Computed values

We ran HISS on a Si dangling bond (backed by two Si and one Ge, a model of the Pb1 centre) near the interface of SiO2/Si0.75Ge0.25(001) interface with the Si0.75Ge0.25 strained to Si (1.0 Å into the Si0.75Ge0.25 from interface 1, total charge 0, reaction: Si-Cl + H2O → Si-OH + HCl) (remark: one path at one site in one model; not checked against measurements) and found that its E_IS − [E(neutral passivated site) + E(H2O, gas)] is -0.17 eV, its E_TS − [E(neutral passivated site) + E(H2O, gas)] is 1.13 eV and its final-state energy E_FS measured from the neutral passivated site and gas-phase H2O at infinite separation is 0.37 eV. When near-interface trivalent germanium (two Ge back bonds, one O back bond), Al2O3 on Ge(001) (0.3 Å into the Ge from interface 2, the lower (001) face of Ge against Al2O3, total charge 0, reaction: Ge-H + H2O → Ge-OH + H2) is calculated with HSE06 hybrid DFT (remark: one path at one site in one model; not checked against measurements), the E_IS − [E(neutral passivated site) + E(H2O, gas)] is 0.48 eV, the E_TS − [E(neutral passivated site) + E(H2O, gas)] is 2.24 eV and the final-state energy E_FS measured from the neutral passivated site and gas-phase H2O at infinite separation is 1.43 eV.